DFT results

| Compound | Space group | System | Method | Remark | Result | experiment |
|---|---|---|---|---|---|---|
| PdGe4 | P3121 | - | r2SCAN | - | mean atomic volume 18.2 Å³/atom | - |
| B2 TiRu | Pm-3m | - | r2SCAN | doubtful | B0 230 GPa | - |
| Ba3YZn4 | P4/mmm | - | PBEsol | - | E_f -0.17 eV per atom | - |
| Y4Hf3Si3O18 | Cm | on the lattice of Y4Hf3Ti3O18 | vdW-DF3-opt1 | doubtful | mh* (harmonic average over directions) 2.174 m₀ | - |
| Ti₅Ta₄Co | P4/mmm | - | PET-OMat-S (machine-learned potential) | - | E_f 0.01 eV per atom | - |
| Pb3ZrTi2O9 | P4/mmm | at 1.5 GPa | PBEsol | - | mean atomic volume 12.7 Å³/atom | - |
| NbMoRuCo | F-43m | - | PBEsol | doubtful | electronic DOS in a window of about ±0.2 eV centered on the Fermi energy 1.575 states/eV per atom; mL (most magnetic element) 0.042 Bohr magnetons | - |
| Zn2Mg3S4Se | R3m | - | SevenNet-0 (machine-learned potential) | - | lowest ω_opt(Γ) (< 0 if imaginary) 46.04 cm^-1 | - |
| Fe₂Au₆Ni | C2/m | - | r2SCAN | - | magnetization M 0.84 μB per atom | - |
| spinel CdIn2O4 | Fd-3m | at 8 GPa | DD-r2SCANH | - | calculated min. direct gap 3.524 eV | - |
| bismuth-IV | Cmce | +3% [001] uniaxial strain | HSE06 | - | tension-positive uniaxial stress 0.732 GPa | - |
| La2Mo4O15 | P21/c | +1% biaxial strain in the (001) plane, other dimensions held | MACE-MPA-0 (machine-learned potential) | - | energy relative to the unstrained structure 1.034 meV per atom; mean in-plane normal stress in the tension-positive convention 1.035 GPa | - |
| AuZn₅ | Cmmm | - | LDA | - | electronic DOS in a window of about ±0.2 eV centered on the Fermi energy 0.285 states/eV per atom | - |
| Au₃Cu₇ | C2/m | - | r2SCAN | - | electronic DOS in a window of about ±0.2 eV centered on the Fermi energy 0.266 states/eV per atom; arithmetic mean of the Voigt and Reuss shear moduli 45.33 GPa; Hill-averaged Young's modulus 124.3 GPa; Poisson's ratio (Voigt–Reuss–Hill average) 0.371; speed of sound (longitudinal, polycrystalline) 4.139 km s⁻¹; isotropic aggregate VS 1.877 km s⁻¹ | - |
| Ti3CoS6 | R3 | R3 order with 50% unlike pairs | HSE06 | - | magnetization M 0.20 μB per atom | Ti3CoS6 (phase not stated): saturation moment per atom 0.05 μB (saturation moment, per intercalated metal atom) |
| CI₃F | Pnma | under 4.5 GPa pressure | LDA | doubtful | mh* (harmonic average over directions) 0.860 m₀ | - |
| Mn3Ge | Pm-3m | - | TM | - | magnetization M 1.32 μB per atom | Mn3Ge (D0_22, I4/mmm): saturation moment per atom 0.23 μB (298 K, composition Mn3.4Ge) |
| YSc₄InN₆ | P2/m | - | r2SCAN | - | E_f -1.77 eV per atom | - |
| MgSiB₄ | Pmmm | - | TM | doubtful: it includes the strain energy of another functional's geometry | relative energy vs. P6/mmm ordering 5.838 meV per atom | - |
| As₂SeTe₂ | R-3m | - | LDA | - | mh* (harmonic average over directions) 0.257 m₀ | - |
| Pt₂PbSi₂ | P6₃/mmc | - | r2SCAN | - | ρ_calc 11.65 g cm⁻³; nearest-neighbor distance averaged over all atoms 2.491 angstrom; a-axis lattice constant 4.066 angstrom; cell length c 13.02 angstrom; ⟨dNN⟩ (Pb site, 6-fold coordination) 2.898 angstrom | - |
| Fe₃Pt₂Pd₅ | P4/mmm | - | SevenNet-l3i5 (machine-learned potential) | - | E_f -0.03 eV per atom | - |
| FeB₂ (iron diboride) | P6/mmm | keeping the AlB₂ lattice | MACE-MPA-0 (machine-learned potential) | - | elastic tensor component C11 354.6 GPa; elastic tensor component C12 145.8 GPa; elastic tensor component C13 12.55 GPa; elastic tensor component C33 -9.72 GPa; elastic tensor component C44 -22.19 GPa | - |
| hexagonal-diamond germanium | P6₃/mmc | (11-20) biaxial strain, ε = +1.5% | PBEsol | - | energy relative to the unstrained structure 4.709 meV per atom; mean in-plane normal stress in the tension-positive convention 2.326 GPa | - |
| beta-Li3PO4 | Pmn21 | -3% uniaxial strain along [100], other dimensions held | PBEsol | - | energy relative to the unstrained structure 4.367 meV per atom; tension-positive uniaxial stress -4.243 GPa | - |
| ScNbMnFe | P-43m | - | r2SCAN | - | electronic DOS in a window of about ±0.4 eV centered on the Fermi energy 1.036 states/eV per atom; near-EF spin polarization -39.70 %; highest spin magnetic moment among all atomic sites 1.955 Bohr magnetons | - |
| MgTaCo₂ | Fm-3m | keeping the MgTaIr₂ lattice | LDA | - | magnetization M 0.22 μB per atom | - |
| zinc-blende BeS | F-43m | - | mBJ | - | me* 0.40 m₀ | - |
| Pb₄Zr₃O₁₀ | I4/mmm | - | PBEsol | - | me* 0.39 m₀ | - |
| Zn₂InSn₂ | I4/mmm | - | PET-OMAD-S (machine-learned potential) | without LO-TO splitting | maximum zone-center phonon frequency (no LO-TO splitting) 169 cm^-1 | - |
| ordered In₀.₅Ga₀.₂₅Al₀.₂₅N | Amm2 | -0.5% [100] uniaxial strain | HSE06 | - | mean atomic volume 13.0 Å³/atom | - |
| LiF₂H | R-3m | - | HSE06@PBE | - | calculated min. direct gap 10.56 eV | - |